Computed values

formula, symmetry, system, method, remark, E_f [eV]
InHf3N, No. 63, "neutral Hf vacancy (V_Hf) (15-fold site), supercell size: 30 atoms, reference: pure elements", hybrid DFT (HSE06), doubtful: it includes the strain energy of another functional's geometry, 3.07
CuKS, No. 194, "neutral K vacancy (V_K), supercell size: 24 atoms, reference: pure elements", DFT-PBEsol, -, 1.54
YLaAsSb, No. 160, "neutral Sb vacancy (V_Sb), supercell size: 28 atoms, reference: pure elements", PET-OMat-S (machine-learned potential), -, 2.47
Ni4Zr3Sb2As2, No. 42, "neutral Li interstitial defect (Li_i), supercell size: 33 atoms, reference: pure elements", DFT (r2SCAN), -, -1.11
Ga6NPAs4, Cm, "neutral As vacancy (site 2 of 4), 36-atom cell, from the pure elements", hybrid DFT (HSE06), doubtful: it includes the strain energy of another functional's geometry, 2.78
AgAuZrMg, No. 216, "neutral antisite Ag on the Mg sublattice (Ag_Mg), supercell size: 32 atoms, reference: pure elements", MACE-MPA-0 (machine-learned potential), -, 0.66
NpB2C, No. 166, "neutral antisite B on the C sublattice (B_C), supercell size: 24 atoms, reference: pure elements", DFT (r2SCAN), doubtful: it includes the strain energy of another functional's geometry, 0.67
Mg2ZnGa9, P4/mmm, "neutral H interstitial, 24-atom cell, from the pure elements", hybrid DFT (HSE06), doubtful: it includes the strain energy of another functional's geometry, 0.77